{"formula": "Mg2Ir2Ga3", "sg": "C2/m", "xc": "PBEsol", "enthalpy of formation [eV atom⁻¹]": -0.44}
{"formula": "Ag2HgPd4Zn", "sg": "P4/mmm, tetragonal", "xc": "PET-MAD-S 1.6 (machine-learned potential)", "enthalpy of formation [eV atom⁻¹]": -0.24}
{"formula": "As4LaSc3", "sg": "Cmmm, orthorhombic", "xc": "TM", "remark": "doubtful: it includes the strain energy of another functional's geometry", "enthalpy of formation [eV atom⁻¹]": -1.41}
{"formula": "V3Al", "sg": "P4/mmm", "xc": "LDA", "remark": "doubtful: it includes the strain energy of another functional's geometry", "enthalpy of formation [eV atom⁻¹]": -0.09}